{"compound": "niobium pentoxide (100) on top of tungsten mononitride (0001)", "method": "r²SCAN+rVV10", "remark": "it rests on a soft mode; this method missed its lab check", "out-of-plane static dielectric constant of the film": 39.8}
{"compound": "lanthanum oxyorthosilicate (010) on top of iridium(111)", "method": "r²SCAN+rVV10", "remark": "this method missed its lab check", "out-of-plane static dielectric constant of the film": 14.8}
{"compound": "yttrium orthosilicate (11-1) on top of platinum(111), which rearranged", "method": "r²SCAN+rVV10", "remark": "this method missed its lab check", "out-of-plane static dielectric constant of the film": 11.5}
{"compound": "Fm-3m SrF2(111) on I4/mmm WSi2(110)", "method": "r²SCAN+rVV10", "remark": "this method missed its lab check", "out-of-plane static dielectric constant of the film": 6.41}
{"compound": "P21/c HfO2(11-1) on Fm-3m TiN(100)", "method": "r²SCAN+rVV10", "remark": "this method missed its lab check", "out-of-plane static dielectric constant of the film": 17.0}
{"compound": "P63mc BeO(10-10) on Fm-3m Al(100)", "method": "r²SCAN+rVV10", "remark": "this method missed its lab check", "out-of-plane static dielectric constant of the film": 6.70}
{"compound": "zinc gallate (110) on top of FeCo(110)", "method": "r²SCAN+rVV10", "remark": "this method missed its lab check", "out-of-plane static dielectric constant of the film": 10.5}
{"compound": "cubic lanthanum aluminate (110) on top of cobalt disilicide (110)", "method": "r²SCAN+rVV10", "remark": "this method missed its lab check", "out-of-plane static dielectric constant of the film": 29.6}
{"compound": "AlGaN2(010) on top of rhodium(100)", "method": "r²SCAN+rVV10", "remark": "this method missed its lab check", "out-of-plane static dielectric constant of the film": 8.77}
{"compound": "hafnium silicate (101) on top of copper(100)", "method": "r²SCAN+rVV10", "remark": "this method missed its lab check", "out-of-plane static dielectric constant of the film": 11.5}
{"compound": "P-3m1 Ca(OH)2(0001) on monolayer MoTe2", "method": "r²SCAN+rVV10", "remark": "this method missed its lab check", "out-of-plane static dielectric constant of the film": 4.30}
{"compound": "strontium hafnate (010) on top of tungsten mononitride (10-12)", "method": "r²SCAN+rVV10", "remark": "this method missed its lab check", "out-of-plane static dielectric constant of the film": 28.7}